compound & space group & system & theory & remark & result \\
\hline
atomic Pd adsorbed on the Si-terminated (100) facet of PdSi (structure type MnP) & - & ideal, unreconstructed surface & r2SCAN + transition-state theory with r2SCAN vibrations & this method missed its lab check on pure metals' adatoms; its lowest form is Pd on Si's site plus Si adatom; a lower path may exist; a lower form of the defect may exist; may not be converged with the cell's size; another, rearranged cut of this plane is lower; this ideal face wouldn't be stable in equilibrium & log10[Dd (cm²/s)] across [010] at T = 300 °C -7.1; log10 surface mass diffusivity δD [cm³/s], stoichiometric crystal, across [010], 100 °C -24.0; log10 surface mass diffusivity δD [cm³/s], stoichiometric crystal, across [010], 300 °C -19.3; log10 surface mass diffusivity δD [cm³/s], stoichiometric crystal, across [010], 400 °C -18.0 \\
lutetium monosilicide & Cmcm & lutetium self-interstitial & r2SCAN + transition-state theory with r2SCAN vibrations & this method missed its lab check on diffusion in compounds; its lowest form is Lu on Si's site plus Si interstitial & log10(D_defect,a / cm² s⁻¹) at 300 °C -11.8 \\